Computed values

Crystal & Symmetry & Method & Result & measured \\
\hline
Ba2Sc2O5 & Pnma & r2SCAN shifted to the HSE06 gap & onset of direct absorption at 1 per μm 4.66 eV; calculated onset above band gap 0.50 eV; onset of direct absorption at 10 per μm 5.45 eV; direct absorption at 589 nm 0.00 per μm; efficiency of an ideal solar cell 0.5 μm thick by direct absorption 0.0 % & - \\
La6As3Te2Se & C2/m & r2SCAN+rVV10 & states at the Fermi level per eV per atom of its element (La 5d) 0.64; states at the Fermi level per eV per atom of its element (La 4f) 0.10; states at the Fermi level per eV per atom of its element (As 4s) 0.002; states at the Fermi level per eV per atom of its element (As 4p) 0.062; states at the Fermi level per eV per atom of its element (Te 5s) 0.002; states at the Fermi level per eV per atom of its element (Te 5p) 0.070 & - \\
As2 F12 Pb1 & P$\bar{4}$m2, tetragonal & r2SCAN+rVV10 & energy above hull 6 meV/atom; cohesive energy 3.71 eV/atom; density 4.31 g/cm³; formation energy with spin-orbit coupling -2.359 eV/atom & - \\
BaHfF6 & Fm-3m & r²SCAN & mean Bader charge (Ba) 1.79 e; mean Bader charge (Hf) 2.92 e; mean Bader charge (F) -0.79 e & - \\
Y-Sn compound Y$_5$Sn$_4$ & Pnma, orthorhombic & r²SCAN & states at the Fermi level 0.47 per eV per atom & - \\
Ti-Ir-Zn compound Ti$_4$IrZn & C2/m, monoclinic & r²SCAN & reflectance (450 nm) 51 %; reflectance (550 nm) 60 %; reflectance (633 nm) 60 %; reflectance (650 nm) 60 % & - \\
Ba-Co-Ga compound BaCo$_2$Ga$_9$ & P6/mmm, hexagonal & r²SCAN & states at the Fermi level 0.14 per eV per atom & - \\
Ru-Be compound Ru$_3$Be$_{17}$ & Im$\bar{3}$, cubic & r²SCAN & shear modulus 126 GPa; Young's modulus 299 GPa; Poisson ratio 0.19; density 4.21 g/cm³; hydrostatic bulk modulus 158 GPa; universal anisotropy index 0.00 & density = 4.158 g/cm³ (X-ray density) \\
Ca-Y-Pd compound Ca$_3$YPd$_8$ & R3m, rhombohedral & r²SCAN & shear modulus 39.7 GPa; Young's modulus 106 GPa; Poisson ratio 0.34; density 7.82 g/cm³; hydrostatic bulk modulus 110 GPa; universal anisotropy index 0.38 & - \\
Ni-In compound Ni$_3$In & I4/mmm, tetragonal & r²SCAN & field gradient Vzz (In) -0.85 ×10²¹ V/m²; field gradient's asymmetry (In) 0.12; quadrupole coupling size (In) 15.9 MHz; highest NQR line (In) 2.65 MHz & - \\
Hf-Nb-Co compound HfNb$_2$Co$_9$ & R$\bar{3}$m, rhombohedral & r²SCAN & site moments (Hf) -0.33 μB; site moments (Nb) 0.05 μB & - \\
Nb-V-Pd compound NbVPd$_4$ & Pmmm, orthorhombic & r²SCAN & bulk modulus 192 GPa & - \\
Au1 Cu1 Mg3 Rh1 Y3 & P$\bar{6}$, hexagonal & r²SCAN & calculated band gap 0.00 eV & - \\
gallium neptunium bromide GaNpBr$_4$ & Imma, orthorhombic & r2SCAN+rVV10 & net magnetic moment 0.00 μB per atom & - \\
niobium vanadium carbide NbVC & P3m1, trigonal & r²SCAN & nearest neighbours (V–C) 2.04 Å; nearest neighbours (Nb–C) 2.19 Å & - \\
magnesium manganese vanadium oxide Mg$_2$MnVO$_6$ & P1, triclinic & r2SCAN+U & energy above hull 96 meV/atom; density 4.18 g/cm³ & - \\
potassium cobalt iodide K$_2$CoI$_4$ & P2$_1$/m, monoclinic & HSE & sizes of the largest moments within atomic spheres (Co) 2.60 μB & - \\
Lu-In-Sn compound LuIn$_2$Sn & P4/mmm, tetragonal & r²SCAN & field gradient Vzz (Lu) 2.80 ×10²¹ V/m²; field gradient's asymmetry (Lu) 0.00; quadrupole coupling size (Lu) 237 MHz; highest NQR line (Lu) 50.7 MHz; field gradient Vzz (In) 8.61 ×10²¹ V/m²; field gradient's asymmetry (In) 0.50 & - \\
La-Y-Pd compound LaYPd & P2$_1$/c, monoclinic & r²SCAN & elastic constant (C11) 67.7 GPa; elastic constant (C12) 40.9 GPa; elastic constant (C13) 38.7 GPa; elastic constant (C22) 64.3 GPa; elastic constant (C23) 40.4 GPa; elastic constant (C33) 73.2 GPa & - \\
magnesium mercury sulfide MgHg$_4$S$_5$ & P3m1, trigonal & r2SCAN+rVV10 & electron density of states mass 0.060 m_e; effective density of conduction states at 300 K 3.7e+17 per cm³; distance to the next conduction band 0.51 eV; hole mass 1.1 m_e; hole density of states mass 1.4 m_e; effective density of valence states at 300 K 4.2e+19 per cm³ & - \\
Al1 Co2 Ir2 V2 Zn1 & P$\bar{4}$m2, tetragonal & r²SCAN & unscreened plasma energy of free electrons 2.14 eV; least unscreened plasma energy over polarisations 1.80 eV; lowest plasmon 17.90 eV; sunlight absorbed by an opaque piece 44 %; daylight through a 10 nm film 11 %; width of hyperbolic range 0.00 eV & - \\
V4Mo3Cr & P4/mmm & r²SCAN & reflectance (450 nm) 58 %; reflectance (550 nm) 60 %; reflectance (633 nm) 57 %; reflectance (650 nm) 57 % & - \\
Bi1 Cl1 O3 Ti1 & C2/m, monoclinic & r2SCAN+rVV10 & electron mass (along b) 1.1 m_e; electron mass (at 18° from a) 11 m_e; electron mass (at 18° from the normal to the ab plane) 41 m_e & - \\
BiSc6O12 & R-3 & r²SCAN & electrons per atom (filled shells, O 2p) 4.9; band centre from the Fermi level (filled shells, O 2p) -1.81 eV & - \\